{"compound": "amorphous InGaZnO₄ with one O atom replaced by F", "system": "O site with d(O–Ga) = 1.82 Å, d(O–Zn) = 2.01 Å, d(O–In) = 2.11 Å in the defect-free cell", "method": "HSE06 (relaxed in HSE06)", "remark": "a learned potential made the glass; not checked against measurements; one site in one model; the ion has left its site, so it's more like an interstitial near a neutral vacancy", "(+/-) transition level below the conduction band [eV]": -0.31}
{"compound": "otherwise H-passivated GaN(0001) slab in which one In replaces the nearest like top-layer atom not bonded to the reactive site", "system": "reaction CH3* + H* → CH4(g) (recombinative desorption) at two neighbouring top atoms (Ga-CH3 and Ga-H), 0.75 ML H coverage, 1.05 nm² surface cell", "method": "transition-state theory on RPBE//r2SCAN+rVV10", "remark": "r2SCAN+rVV10 missed its lab check on barriers", "log10 of k in 1/s for the activated step at a temperature of 700 °C": 0.9, "log10 of k in 1/s for the activated step at a temperature of 900 °C": 3.0, "log10 of k in 1/s for the activated step at a temperature of 1100 °C": 4.4}
{"compound": "reaction Cu(P(CH3)3)(acac)* → Cu(CH3C(O)CHC(CH2)O)(P(CH3)3)* + H* on Al-terminated θ-CuAl2(001)", "system": "acac: acetylacetonate", "method": "RPBE//rev-vdW-DF2", "remark": "a bond is so stretched that an adsorbate may be little more than its pieces; a reactant or product has no intact minimum", "activation barrier relative to the adsorbed reactant [eV]": 1.77}
{"compound": "OH-terminated α-cristobalite SiO₂(101) bearing 4.9 single Si–OH groups per square nanometer", "system": "surface Si atom (bonded to 4 O; 1.4 Å below the surface's top heavy atom; one of 4 alike)", "method": "HSE06 ΔSCF on r2SCAN+rVV10 geometries", "remark": "its lab check passed, but had no case like this", "Si 2p3/2 ionization potential (IP, relative to vacuum, aligned to one experimental line) [eV]": 108.79, "XPS chemical shift of Si 2p3/2 from the substrate component [eV]": 0.10}
{"compound": "F/1H-WS₂ (one F atom, pristine free-standing monolayer)", "system": "at the maximum of the minimum-energy path through the sheet", "method": "r2SCAN+rVV10", "perpendicular distance to the sheet mid-plane [Å]": 1.48, "q_Bader(F) [e]": -0.74, "magnetic moment in the PAW sphere of F [μB]": 0.09, "distance d(F–S) from the guest F to the sheet's closest S [Å]": 2.22, "distance d(F–W) from the guest F to the sheet's closest W [Å]": 2.34, "maximum atomic displacement in the sheet [Å]": 0.40}
{"compound": "CoSi₂", "system": "loosely packed step along the [112̄] direction on the (111) facet, CaF₂ structure, non-reconstructed, from vicinal (132) with monolayer steps separated by 7.5 Å terraces, complete Si–Co–Si sandwich on top, step-edge termination with the third lowest PBEsol energy midway between the Si-rich and Co-rich limits, fewest neighbors on Co (4), 1 fewer Si per edge repeat than bulk and terraces account for", "method": "r2SCAN+rVV10 on rescaled PBEsol geometries", "remark": "such dipoles came out smaller than the few measured ones", "step-edge dipole p_step per unit cell along the step (positive if the work function drops) [D]": 0.852}
{"compound": "beta-Ga2O3", "space_group": "C2/m", "system": "vacancy of O, charge 0, on the O site with 3 Ga at 1.84 to 1.94 Å, atom: O with 3 Ga at 1.84 to 1.96 Å, 2.8 Å from the defect", "method": "r²SCAN", "remark": "the vacancy's electrons may be shared out unevenly", "net Bader charge on O in the ground state [e]": -1.29, "change in O Bader charge relative to the perfect crystal [e]": 0.01}
{"compound": "Si vacancy near the interface of SiO2 on Si(001) under 1.5% biaxial compression", "system": "7.7 Å into Si from interface 1, 4-fold Si-coordinated site", "method": "HSE06", "remark": "one site in one model; this method missed its lab check", "optical (vertical) transition level ε_opt(-1→-2) above the valence band edge of Si [eV]": 0.93, "structural relaxation energy after vertical charging, q = -1 to q = -2 [eV]": 0.11, "optical (vertical) transition level ε_opt(-2→-1) above the valence band edge of Si [eV]": 0.75, "structural relaxation energy after vertical charging, q = -2 to q = -1 [eV]": 0.06, "ΔQ (-1/-2) [amu^½ Å]": 1.2}